We ran PET-OMat-S (machine-learned potential) on the (11-20) surface of Mg2Pb2SnS5 (space group R3m) (5.9 Å film) and found that its surface energy is 0.5 J/m².
We ran GGA-PBEsol on the (100) surface of LaNi2BiAs (space group P4/nmm) (8.8 Å film) (remark: doubtful: the cells may differ in a second way, such as a distortion that only some of them made, so their differences needn't come from the stated change) and found that its surface energy is 0.9 J/m².
We ran r2SCAN+SOC on the (001) surface of HfTi4N4 (space group I4/m) (6.3 Å film) and found that its surface energy is 1.6 J/m².
When the (110) surface of lanthanum cobalt palladium antimonide (LaCoPdSb2) (space group P4/nmm) (thickness t = 9.0 Å) is calculated with MACE-MPA-0 (machine-learned potential), the surface energy is 0.8 J/m².
We ran GGA-PBEsol on the (100) surface of lanthanum nickel copper silicide (LaNiCuSi2) (space group I-4m2) (thickness t = 4.1 Å) and found that its surface energy is 1.6 J/m².
We ran r2SCAN meta-GGA on a (001)-oriented potassium hexabromoiridate surface (space group C2/m) (thickness t = 11.9 Å) and found that its surface energy is 0.1 J/m².
When the (10-10) surface of Sc2Pd3Al (space group P-3m1) (11.7 Å film) is calculated with r2SCAN meta-GGA, the surface energy is 1.5 J/m².
We ran optPBE-vdW on the (11-20) surface of hafnium niobium nitride (Hf3NbN4) (space group R-3m) (thickness t = 4.7 Å) (remark: doubtful: it includes the strain energy of another functional's geometry) and found that its surface energy is 2.8 J/m².
When the (010) surface of lutetium zirconium oxide (Lu2ZrO5) (space group Cmcm) (thickness t = 10.9 Å) is calculated with r2SCAN meta-GGA, the surface energy is 1.3 J/m².
When the (11-20) surface of yttrium palladium selenide (Y2PdSe) (space group R-3m) (thickness t = 5.9 Å) is calculated with SevenNet-l3i5 (machine-learned potential), the surface energy is 0.8 J/m².
We ran GGA-PBEsol on a (010)-oriented Ga2Si2O7 surface (space group P21/c) (thickness t = 14.1 Å) and found that its surface energy is 1.1 J/m².
We ran HSEsol on the (10-10) surface of SrPt2CuSi2 (space group P-3m1) (3.6 Å film) (remark: doubtful: it includes the strain energy of another functional's geometry) and found that its surface energy is 1.8 J/m².
When the (110) surface of Ba2SrCa intermetallic (space group P4mm) (thickness t = 6.8 Å) is calculated with HISS+SOC (remark: doubtful: it includes the strain energy of another functional's geometry), the surface energy is 0.3 J/m².
We ran r2SCAN+rVV10 on the (10-10) surface of nickel silicide (Ni5Si) (space group P-62m) (thickness t = 3.7 Å) (remark: doubtful: it includes the strain energy of another functional's geometry) and found that its surface energy is 2.7 J/m².
We ran r2SCAN meta-GGA on the (10-11) surface of Pt2Ag3 intermetallic (space group R-3m) (thickness t = 7.2 Å) and found that its surface energy is 1.5 J/m².
We ran GGA-PBEsol on the (100) surface of NaLiTe (space group P4/nmm) (9.0 Å film) and found that its surface energy is 0.4 J/m².
We ran WC on a (110)-oriented rock-salt gallium(III) nitride surface (thickness t = 13.4 Å) (remark: doubtful: it includes the strain energy of another functional's geometry) and found that its surface energy is 1.9 J/m².
We ran PET-OMat-S (machine-learned potential) on the (100) surface of LaMn2SiN (space group Cmcm) (5.7 Å film) (remark: not the ground state) and found that its surface energy is 1.5 J/m².
We ran r2SCAN meta-GGA on the (100) surface of Cu2ZnAl2 intermetallic (space group Pmmn) (thickness t = 4.1 Å) and found that its surface energy is 1.3 J/m².
When the (11-20) surface of Pt3Cu4 (space group R3m) (5.3 Å film) is calculated with GGA-PBEsol, the surface energy is 2.2 J/m².
We ran PET-OMat-S (machine-learned potential) on the (110) surface of TiNbWAl intermetallic (space group P4mm) (thickness t = 4.6 Å) and found that its surface energy is 2.1 J/m².
When the (10-11) surface of Ir2CuAl4 intermetallic (space group R-3m) (thickness t = 10.8 Å) is calculated with r2SCAN+D3(BJ)+SOC (remark: doubtful: it includes the strain energy of another functional's geometry), the surface energy is 2.5 J/m².
When the (001) surface of HfAuIn intermetallic (space group Cmcm) (thickness t = 5.1 Å) is calculated with r2SCAN+SOC (remark: doubtful: it includes the strain energy of another functional's geometry), the surface energy is 1.4 J/m².
When the (010) surface of Pd3Au4Cu intermetallic (space group C2/m) (thickness t = 4.0 Å) is calculated with HSE06 hybrid DFT (remark: doubtful: it includes the strain energy of another functional's geometry), the surface energy is 1.3 J/m².
When a (100)-oriented TiCoGeSi surface (space group Pmn21) (thickness t = 7.6 Å) is calculated with GGA-PBEsol, the surface energy is 1.6 J/m².
We ran MACE-MPA-0 (machine-learned potential) on the (110) surface of Ti3Rh2Pd (space group P4/mmm) (8.2 Å film) and found that its surface energy is 1.8 J/m².
We ran GGA-PBEsol on the (110) surface of Sr4ZnIn3 (space group P4/mmm) (11.1 Å film) and found that its surface energy is 0.5 J/m².
We ran GGA-PBEsol on a (010)-oriented C2S surface (space group C2/c) (thickness t = 11.0 Å) and found that its surface energy is 0.6 J/m².
When a (010)-oriented Cu2CdSiS3Se surface (space group Cm) (thickness t = 15.5 Å) is calculated with GGA-PBEsol, the surface energy is 0.6 J/m².
We ran r2SCAN meta-GGA on the (010) surface of Lu2Pt intermetallic (space group Pnma) (thickness t = 9.2 Å) and found that its surface energy is 1.3 J/m².
When the (10-11) surface of Au4InGa2 intermetallic (space group R-3m) (thickness t = 7.3 Å) is calculated with HSE06 hybrid DFT (remark: doubtful: it includes the strain energy of another functional's geometry), the surface energy is 0.5 J/m².
We ran r2SCAN meta-GGA on the (001) surface of Cs4RuO4 (space group I4/m) (8.8 Å film) (remark: not the ground state) and found that its surface energy is 0.3 J/m².